DFT results

When Zr₃TiS₈ (space group P4̄3m) is calculated with DFT-r2SCAN, the ΔE_f is -1.50 eV per atom.